formula & method & remark & result \\
\hline
Ag_S in free-standing monolayer 2H-WS2 & r²SCAN+rVV10 & not checked against measurements & formation energy when neutral (from fcc Ag and α-S) 3.91 eV \\
Y on Mo's site beside a vacancy of S in free-standing monolayer 2H-MoS2 & rev-vdW-DF2 & a lower bound, as the guest's own compounds aren't counted; not checked against measurements & formation energy when neutral (Mo-rich, with Y from hcp Y) 1.93 eV; formation energy when neutral (S-rich, with Y from hcp Y) 0.59 eV \\
Ru on Mo's site in free-standing monolayer 2H-MoSe2 & HSE & a hybrid suits the metal reservoir poorly; not checked against measurements & formation energy when neutral (from hcp Ru and bcc Mo) 2.10 eV \\
free-standing single layer of 1T-SnS2 with one adsorbed nitrogen atom & rev-vdW-DF2 & the same atoms are lower as another defect; not checked against measurements & formation energy when neutral (from N2 gas) 2.49 eV \\